At the DFT-PBEsol level, Cd$_2$SbTaAs$_4$ [Pmm2] shows a min. optical phonon freq. at Γ (imag. as negative) of 26.45 cm⁻¹.

According to DFT-PBEsol, Gd2CuO4 [I4/mmm] (on the lattice of Pr2CuO4) has an average nearest-neighbor distance of 2.138 Å and a Gd-site bond length averaged over the 8 nearest neighbours of 2.454 Å.

At the DFT (LDA) level, cubic perovskite PbTiO$_3$ (optimized from Pm-3m input geometry) shows a polycrystalline shear modulus in the Voigt-Reuss-Hill approximation of 105.8 GPa, a Young's modulus (Voigt–Reuss–Hill average) of 271.3 GPa, a relative energy vs. the P4mm polymorph of 17.44 meV atom⁻¹, a ν (Hill average) of 0.282 and an aggregate compressional wave velocity V$_P$ of 6.366 km s⁻¹. In experiments on PbTiO3 (P4mm), the Young's modulus is 81 GPa (298 K). In experiments on PbTiO3 (phase not stated), the Poisson's ratio is 0.2 (approximate, ceramic with PbTiO3 main phase).

At the DFT-PBE level, a two-dimensional (2D) nanosheet of WMoO$_6$ (in-plane ε$_{xx}$ = ε$_{yy}$ = +0.75%) shows an average nearest-neighbor distance of 1.809 Å, an out-of-plane distance between the outermost atoms of 6.429 Å, a shortest Mo–neighbor distance in the first coordination shell of 1.673 Å and a longest Mo–neighbour distance in the first coordination sphere of 1.673 Å.

At the DFT-PBEsol level, Mg$_2$CdZn$_3$O$_6$ [Cm] (ε_[001] = -2.25%, uniaxial) shows a min. optical phonon freq. at Γ (imag. as negative) of 60.74 cm⁻¹.

According to DFT-PBEsol, AsGa2AlN4 [P-42m] has a density ρ of 5.108 g/cm³, an average nearest-neighbor distance of 1.949 Å, a lattice parameter a of 4.604 Å, a c-axis length of 4.560 Å and an As-site bond length averaged over the 4 nearest neighbours of 2.114 Å.

According to SevenNet-l3i5 (machine-learned potential), HgCd$_2$SeTe$_2$ [P3m1] has a cell volume per atom of 34 Å³ per atom.

At the DFT-PBEsol level, Hf2SSe2Te [P3m1] (-1.2% biaxial strain in the (0001) plane) shows a density of states within about 0.2 eV of the Fermi energy of 0.226 states/eV per atom.

At the DFT-r2SCAN level, LiFeAs [P4/nmm] (ferromagnetic order) shows a density of states within about 0.4 eV of the Fermi energy of 0.552 states/eV per atom, an electron spin polarization in an energy window around E$_F$ of -1.00 % and a highest spin magnetic moment among all atomic sites of 2.266 μB.

At the DFT-PBEsol level, NbTi$_3$Si$_3$Ge [Pm] shows a lattice parameter a of 4.408 Å, a lattice parameter b of 3.580 Å, a c-axis length of 7.533 Å, a density ρ of 5.498 g/cm³, an average nearest-neighbor distance of 2.577 Å and a ∠(a, c) of the conventional cell of 91.80 °.

According to DFT (LDA), high-temperature V$_3$O$_5$ (under biaxial strain of -1% in the (001) plane) has a net magnetic moment μ of 0.6 μB per atom.

According to PET-MAD-S 1.6 (machine-learned potential), TaNbP$_2$ [Cm] has a min. optical phonon freq. at Γ (imag. as negative) of 90.33 cm⁻¹.